First-principles data

Compound  Symmetry  Theory  Volume [Å³/atom]
BeZnSe2  I-42d  PET-OMAD-S (machine-learned potential)  19.4